formula	system	method	remark	result
amorphous Al<sub>2</sub>O<sub>3</sub> with 7.2×10¹⁴ OH/cm²	reaction O-H* + AlMe2(OiPr) → O-AlMe(OiPr)* + CH4 (AlMe2(OiPr) = isopropoxodimethylaluminium) at a full inhibitor layer of (dimethylamino)trimethylsilane (bound by SiMe3(NMe2) + H* → SiC3H9* + C2H7N; 2.7 per nm²), 1.11 nm² cell, gas at 10 Pa	transition-state theory on HSE06-D3(BJ)//r²SCAN+rVV10	not checked against measurements; one patch of a glass that a learned potential made; the slab has a lower form; with estimated vibrations	decadic logarithm of the rate coefficient in s⁻¹ for reaction out of the adsorbed state at 250 °C -1.4
clean (0001) surface of cobalt	reaction Hf(NMe2)4 → C8H23HfN4* + H* (by C-H scission; Hf(NMe2)4 = tetrakis(dimethylamido)hafnium) at a full inhibitor layer of butylphosphonic acid (bound by BuPO3H2 → PC4H10O3* + ½ H2; 5.4 per nm²), 1.47 nm² cell, gas at 10 Pa	transition-state theory on optB88-vdW//r²SCAN+rVV10	not checked against measurements; a surface atom is drawn up, over an unknown barrier; from a constrained structure, not a true saddle; with estimated vibrations	decadic logarithm of the rate coefficient in s⁻¹ for reaction out of the adsorbed state at 250 °C -54.0
hydroxylated monoclinic HfO2(-111), with 2.3 terminal OH and 2.3 bridging OH per nm²	reaction O-H* + MoO2Cl2 → O-MoO2Cl* + HCl at a full inhibitor layer of (dimethylamino)trimethylsilane (bound by SiMe3(NMe2) + H* → SiC3H9* + C2H7N; 3.1 per nm²), 1.31 nm² cell, gas at 10 Pa	transition-state theory on HSE06-D3(BJ)//r²SCAN+rVV10	not checked against measurements; from a constrained structure, not a true saddle; the products lie above the transition state; with estimated vibrations	decadic logarithm of the rate coefficient in s⁻¹ for reaction out of the adsorbed state at 400 °C 0.7
clean (111) surface of platinum	reaction [C5H4N]* + Hf(NMe2)4 → NMe2* + [C5H4N]Hf(NMe2)3* (Hf(NMe2)4 = tetrakis(dimethylamido)hafnium) at a full inhibitor layer of pyridine (bound by pyridine → C5H4N* + ½ H2; 4.2 per nm²), 1.67 nm² cell, gas at 10 Pa	transition-state theory on rev-vdW-DF2//r²SCAN+rVV10	not checked against measurements; from a constrained structure, not a true saddle; with estimated vibrations	decadic logarithm of the rate coefficient in s⁻¹ for reaction out of the adsorbed state at 250 °C -26.3
Si<sub>0.5</sub>Ge<sub>0.5</sub>(100)(2×1) at 1 ML H coverage (one H on each dimer atom)	reaction Ge-H* + Si3H8 → Ge-SiH3* + SiH3(SiH3), 1.22 nm² cell, gas at 10 Pa	transition-state theory on HSE06-D3(BJ)//r²SCAN+rVV10	r2SCAN+rVV10 missed its lab check on sticking probabilities; one random arrangement of the alloy; with estimated vibrations	decadic logarithm of the rate coefficient in s⁻¹ for reaction out of the adsorbed state at 250 °C -8.3
amorphous Si<sub>3</sub>N<sub>4</sub> with 4.3×10¹⁴ cm⁻² NH<sub>2</sub> and 4.3×10¹⁴ cm⁻² NH	reaction Ru(cymene)(chd) → Ru(cymene)* + chd (Ru(cymene)(chd) = (1,3-cyclohexadiene)(p-cymene)ruthenium), 1.16 nm² cell, gas at 10 Pa	transition-state theory on rev-vdW-DF2//r²SCAN+rVV10	this method missed its lab check on sticking probabilities; a lower path may exist; its edge-sharing tetrahedra may be unusually reactive; one patch of a glass that a learned potential made; the slab has a lower form	decadic logarithm of the rate coefficient in s⁻¹ for reaction out of the adsorbed state at 250 °C -15.3
SiOCH model surface of methylated a-SiO<sub>2</sub> (2.8 Si-CH<sub>3</sub>/nm², 1.4 OH/nm²)	reaction Si(NCO)4 → SiC4N4O4(CH3)* (in which the surface's Si-C bond parts, with what it took from the surface in brackets), 1.45 nm² cell, gas at 10 Pa	transition-state theory on HSE06-D3(BJ)//r²SCAN+rVV10	r2SCAN+rVV10 missed its lab check on sticking probabilities; one patch of a glass that a learned potential made; the slab may have a lower form; with estimated vibrations	decadic logarithm of the rate coefficient in s⁻¹ for reaction out of the adsorbed state at 250 °C -13.9
amorphous WO<sub>3</sub> with 4.1 × 10¹⁴ OH/cm² (model of W native oxide)	reaction Mo(cht)(CO)3 → C10H7MoO3* + H* (by C-H scission; Mo(cht)(CO)3 = tricarbonyl(cycloheptatriene)molybdenum), 1.46 nm² cell, gas at 10 Pa	transition-state theory on HSE06-D3(BJ)//r²SCAN+rVV10	r2SCAN+rVV10 missed its lab check on sticking probabilities; a higher saddle may lie on the way; an unconfirmed saddle; an upper limit; one patch of a glass that a learned potential made; with estimated vibrations	decadic logarithm of the rate coefficient in s⁻¹ for reaction out of the adsorbed state at 250 °C -5.7
wurtzite CoO(0001) with 5.7 bridging OH per nm² (a model of cobalt's native oxide)	reaction O-H* + Ru(EtCp)2 → O-Ru(EtCp)* + EtCpH (Ru(EtCp)2 = bis(ethylcyclopentadienyl)ruthenium) at a full inhibitor layer of butylphosphonic acid (bound by BuPO3H2 → PC4H10O3* + H*; 2.8 per nm²), 1.40 nm² cell, gas at 10 Pa	transition-state theory on HSE06-D3(BJ)//r²SCAN+rVV10	not checked against measurements; an unconfirmed saddle; with estimated vibrations	decadic logarithm of the rate coefficient in s⁻¹ for reaction out of the adsorbed state at 250 °C -29.3
clean (0001) surface of ruthenium	reaction HfCp(NMe2)3 → Hf(C5H5)(NMe2)2* + NMe2* (HfCp(NMe2)3 = (cyclopentadienyl)tris(dimethylamido)hafnium) at a full inhibitor layer of (dimethylamino)dimethyl(octyl)silane (bound by SiMe2(nOct)(NMe2) → SiC12H28N* + ½ H2; 1.9 per nm²), less one molecule per cell,, 1.57 nm² cell, gas at 10 Pa	transition-state theory on rev-vdW-DF2//r²SCAN+rVV10	not checked against measurements; the inhibitors move aside, over an unknown barrier; the reference layer relaxed to a lower form; with estimated vibrations	decadic logarithm of the rate coefficient in s⁻¹ for reaction out of the adsorbed state at 250 °C -8.9
amorphous TiO<sub>2</sub> with 4.1×10¹⁴ OH/cm²	reaction [C5H7O2]* + TiCl4 → Cl* + [C5H7O2]TiCl3* at a full inhibitor layer of acetylacetone (enol) (bound by Hacac + OH* → C5H7O2* + H2O; 2.0 per nm²), less one molecule per cell,, 1.46 nm² cell, gas at 10 Pa	transition-state theory on ωB97M-V//r²SCAN+rVV10	not checked against measurements; from a constrained structure, not a true saddle; one patch of a glass that a learned potential made; with estimated vibrations	decadic logarithm of the rate coefficient in s⁻¹ for reaction out of the adsorbed state at 250 °C 6.5
TiN(100) (clean surface)	reaction [C11H19O2]* + Mo(CO)6 → [C11H19O2]Mo(CO)5* + CO at a full inhibitor layer of 2,2,6,6-tetramethyl-3,5-heptanedione (enol) (bound by Hthd → C11H19O2* + ½ H2; 1.7 per nm²), 1.78 nm² cell, gas at 10 Pa	transition-state theory on rev-vdW-DF2//r²SCAN+rVV10	not checked against measurements; from a constrained structure, not a true saddle; its electronic state is in doubt; with estimated vibrations	decadic logarithm of the rate coefficient in s⁻¹ for reaction out of the adsorbed state at 250 °C -13.5